Formula  Symmetry  Method  Remark  Average Cu-site bond length (12 nearest neighbors) [Å]
PdCu4  C2/m  r2SCAN meta-GGA  -  2.584
Pd6Cu  C2/m  r2SCAN meta-GGA  -  2.717
monoclinic Co5Cu2  No. 12  DFT (PBEsol)  -  2.471
monoclinic Cu5Co2Ni5  No. 12  DFT (PBEsol)  -  2.481
monoclinic Cu8Al  No. 12  DFT (PBEsol)  -  2.551
Ru3Cu2Co2  C2/m  DFT (PBEsol)  -  2.590
monoclinic Co2PtCu8  No. 12  r2SCAN meta-GGA  -  2.567
monoclinic Mg2AgAu3Cu10  No. 8  r2SCAN meta-GGA  -  2.714
monoclinic Co3CuNi4  No. 8  DFT (PBEsol)  -  2.468
CuAu5  C2/m  r2SCAN meta-GGA  -  2.815
monoclinic CuAg  No. 11  DFT (PBEsol)  -  2.705
Cr3Cu7  C2/m  r2SCAN meta-GGA  not the ground state  2.613
monoclinic TiPd2Cu4  No. 12  r2SCAN meta-GGA  -  2.650
Ru4CuRh3Co6  Pm  DFT (PBEsol)  -  2.607
monoclinic Co3CuAl2  No. 8  DFT (PBEsol)  -  2.597